Computed values

crystal	space group	case	method	remark	result
sinoite (Si2N2O)	-	carbon substitutional on nitrogen paired with a phosphorus substitutional on silicon (C_N–P_Si), lowest-energy configuration for each charge state	hybrid DFT (HSE06)	not checked against measurements	P_min (q = 0), lowest principal value of the elastic dipole tensor Pij (P > 0 for expansion) -4.2 eV; P2 (q = 0), elastic dipole tensor eigenvalue with P1 ≤ P2 ≤ P3 (positive for expansion) -0.3 eV; maximum eigenvalue of the elastic dipole tensor Pij for q = 0 (positive = expansive) 1.4 eV
Si	-	substitutional indium dopant paired with a substitutional zinc dopant (In_Si–Zn_Si), lowest-energy configuration for each charge state	DFT (r2SCAN)	-	P_min (q = 0), lowest principal value of the elastic dipole tensor Pij (P > 0 for expansion) -0.9 eV; P2 (q = 0), elastic dipole tensor eigenvalue with P1 ≤ P2 ≤ P3 (positive for expansion) 8.8 eV; maximum eigenvalue of the elastic dipole tensor Pij for q = 0 (positive = expansive) 15.3 eV
rutile SnO2	P42/mnm, #136	aluminum substitutional on tin paired with a gallium substitutional on tin (Al_Sn–Ga_Sn), lowest-energy configuration for each charge state	hybrid DFT (HSE06)	the supercell may bias an open shell's anisotropy; not checked against measurements	lowest diagonal component of the elastic dipole tensor in its principal axes, for charge state -1 and a Fermi level at the valence band edge (positive if it swells the crystal) -20.3 eV; intermediate principal component of the defect elastic dipole in charge state -1, Fermi energy at the valence-band maximum, positive for a defect that expands the host -17.1 eV; P1 in the -1 charge state for EF = Ev (elastic dipole principal values ordered P1 ≥ P2 ≥ P3, positive for dilatation of the crystal) -7.7 eV
monoclinic HfO2	-	sulfur substitutional on oxygen paired with the oxygen self-interstitial (S_O–O_i), lowest-energy configuration for each charge state	DFT (r2SCAN)	not checked against measurements	lowest diagonal component of the elastic dipole tensor in its principal axes, for charge state -2 and a Fermi level at the valence band edge (positive if it swells the crystal) 4.6 eV; intermediate principal component of the defect elastic dipole in charge state -2, Fermi energy at the valence-band maximum, positive for a defect that expands the host 14.5 eV; P1 in the -2 charge state for EF = Ev (elastic dipole principal values ordered P1 ≥ P2 ≥ P3, positive for dilatation of the crystal) 25.1 eV
MgO	-	lithium substitutional on magnesium paired with a vacancy on the magnesium sublattice (Li_Mg–V_Mg), at the energy minimum of the migration path	DFT (r2SCAN)	the pair may not be bound; a rival form or path lies close; not checked against measurements	lowest diagonal component of the elastic dipole tensor in its principal axes, for charge state -3 and a Fermi level at the valence band edge (positive if it swells the crystal) 4.9 eV; intermediate principal component of the defect elastic dipole in charge state -3, Fermi energy at the valence-band maximum, positive for a defect that expands the host 7.7 eV; P1 in the -3 charge state for EF = Ev (elastic dipole principal values ordered P1 ≥ P2 ≥ P3, positive for dilatation of the crystal) 7.7 eV
β-Ga2O3	-	hafnium substitutional on gallium paired with a zinc substitutional on gallium (Hf_Ga–Zn_Ga), lowest-energy configuration for each charge state	hybrid DFT (HSE06)	not checked against measurements	P_min (q = 0), lowest principal value of the elastic dipole tensor Pij (P > 0 for expansion) 12.2 eV; P2 (q = 0), elastic dipole tensor eigenvalue with P1 ≤ P2 ≤ P3 (positive for expansion) 13.9 eV; maximum eigenvalue of the elastic dipole tensor Pij for q = 0 (positive = expansive) 14.0 eV
HfZrO4	Pc, #7	magnesium substitutional on hafnium paired with a scandium substitutional on hafnium (Mg_Hf–Sc_Hf), alloy with ordered site occupancies, energetically preferred defect structure taken separately for each charge	hybrid DFT (HSE06)	not checked against measurements	lowest diagonal component of the elastic dipole tensor in its principal axes, for charge state -1 and a Fermi level at the valence band edge (positive if it swells the crystal) -3.6 eV; intermediate principal component of the defect elastic dipole in charge state -1, Fermi energy at the valence-band maximum, positive for a defect that expands the host 6.8 eV; P1 in the -1 charge state for EF = Ev (elastic dipole principal values ordered P1 ≥ P2 ≥ P3, positive for dilatation of the crystal) 11.0 eV
rhombohedral LaAlO3	R-3c	F on O's site next to a vacancy of La, in its lowest form at each charge	DFT (r2SCAN)	rough, as the host's stress is far from linear; not checked against measurements	lowest diagonal component of the elastic dipole tensor in its principal axes, for charge state -2 and a Fermi level at the valence band edge (positive if it swells the crystal) -6.9 eV; intermediate principal component of the defect elastic dipole in charge state -2, Fermi energy at the valence-band maximum, positive for a defect that expands the host 0.3 eV; P1 in the -2 charge state for EF = Ev (elastic dipole principal values ordered P1 ≥ P2 ≥ P3, positive for dilatation of the crystal) 4.0 eV
cubic Y2O3	Ia-3, #206	calcium substitutional on yttrium paired with interstitial hydrogen (Ca_Y–H_i), lowest-energy configuration for each charge state	hybrid DFT (HSE06)	the supercell may bias an open shell's anisotropy; not checked against measurements	lowest diagonal component of the elastic dipole tensor in its principal axes, for charge state +1 and a Fermi level at the valence band edge (positive if it swells the crystal) 3.8 eV; intermediate principal component of the defect elastic dipole in charge state +1, Fermi energy at the valence-band maximum, positive for a defect that expands the host 4.1 eV; P1 in the +1 charge state for EF = Ev (elastic dipole principal values ordered P1 ≥ P2 ≥ P3, positive for dilatation of the crystal) 9.5 eV
Cu2O	Pn-3m	Zn on Cu's site next to interstitial H, in its lowest form at each charge	DFT (r2SCAN)	the supercell may bias an open shell's anisotropy; not checked against measurements	lowest diagonal component of the elastic dipole tensor in its principal axes, for charge state -1 and a Fermi level at the valence band edge (positive if it swells the crystal) -8.1 eV; intermediate principal component of the defect elastic dipole in charge state -1, Fermi energy at the valence-band maximum, positive for a defect that expands the host -6.0 eV; P1 in the -1 charge state for EF = Ev (elastic dipole principal values ordered P1 ≥ P2 ≥ P3, positive for dilatation of the crystal) -3.4 eV
ZnO	-	indium substitutional on zinc paired with a vacancy on the zinc sublattice (In_Zn–V_Zn), lowest-energy configuration for each charge state	hybrid DFT (HSE06)	not checked against measurements	lowest diagonal component of the elastic dipole tensor in its principal axes, for charge state -1 and a Fermi level at the valence band edge (positive if it swells the crystal) 1.4 eV; intermediate principal component of the defect elastic dipole in charge state -1, Fermi energy at the valence-band maximum, positive for a defect that expands the host 7.2 eV; P1 in the -1 charge state for EF = Ev (elastic dipole principal values ordered P1 ≥ P2 ≥ P3, positive for dilatation of the crystal) 7.3 eV
GaN	-	lithium substitutional on gallium paired with a zinc substitutional on gallium (Li_Ga–Zn_Ga), lowest-energy configuration for each charge state	hybrid DFT (HSE06)	not checked against measurements	lowest diagonal component of the elastic dipole tensor in its principal axes, for charge state -1 and a Fermi level at the valence band edge (positive if it swells the crystal) 3.9 eV; intermediate principal component of the defect elastic dipole in charge state -1, Fermi energy at the valence-band maximum, positive for a defect that expands the host 7.0 eV; P1 in the -1 charge state for EF = Ev (elastic dipole principal values ordered P1 ≥ P2 ≥ P3, positive for dilatation of the crystal) 7.8 eV